Calculated properties

formula  space group  case  theory  remark  result
YTiGe  I4/mmm  (100) surface, 6.0 Å film  HSE06  -  calculated electronic band gap 0.00 eV
Pb₂Sc  No. 11  -  HSE06  -  V/N 26.0 Å³ per atom
CuAg₂PO₄  No. 1  neutral V_Cu, 32-atom simulation cell  r²SCAN  doubtful: two programs disagree under PBEsol  M_tot per cell 1 Bohr magnetons
RhPd3As8  R-3  Pt substituting for Pd, 1 in 6  MS0  doubtful: it includes the strain energy of another functional's geometry  energy of substitution -0.53 eV
In₄Co  No. 221  -  HSE06  -  ΔH_f 0.15 eV/atom
Co₄SrO₈  No. 166  neutral V_O (site 2 of 2), 26-atom simulation cell  r²SCAN  -  density of states within about 0.4 eV of the Fermi energy 0.441 states/eV per atom; spin polarization near the Fermi level -65.93 %; M_tot per cell 4 Bohr magnetons; maximum spin magnetic moment on a single atom 0.628 Bohr magnetons
RuBe₂  No. 194  neutral V_Be (site 2 of 2), Be-rich environment, 36 atoms per supercell  r²SCAN  -  defect formation energy 1.96 eV
B20 ruthenium monosilicide  -  Lu_Ru, 1/16 substitution  r²SCAN  -  energy of substitution 1.16 eV
triiron aluminide  No. 225  Pt_Fe (next to 4 Al and 4 Fe), 16.7% Pt-doped  revTPSS  -  density of states within about 0.4 eV of the Fermi energy 0.657 states/eV per atom; spin polarization near the Fermi level -31.05 %; M_tot per cell 10.91 Bohr magnetons; maximum spin magnetic moment on a single atom 2.555 Bohr magnetons
GaAgAu₅  No. 123  Al_Ga, 1/4 substitution  PBEsol  -  energy of substitution -0.57 eV
InAlGa₄Sc₂O₁₂  No. 5  -  HSE06  doubtful: it includes the strain energy of another functional's geometry  ΔH_mix relative to ScGa₂AlO₆ (C2/c) and ScGa₂InO₆ (C2/c) 17.52 meV atom⁻¹
MoW₄Ta  No. 164  neutral V_W (next to 3 Ta and 5 W), 36 atoms per supercell, pure elements as reference  SevenNet-l3i5 (machine-learned potential)  -  defect formation energy 3.32 eV
rubidium iodate  No. 31  (100) face, d_slab = 12.6 Å  HSE06  -  γ_surf 0.17 J m⁻²
VIr3  Pm-3m  As substituting for Ir, 4.17% As  AM05  -  density of states within about 0.4 eV of the Fermi energy 0.773 states/eV per atom
cesium lead tribromide  No. 167  -  HSE06  -  calculated widest band gap in the vicinity of the Fermi level 2.580 eV; calculated occupied-unoccupied gap 2.580 eV
SnGe  No. 8  -  SevenNet-0 (machine-learned potential)  -  V/N 30.0 Å³ per atom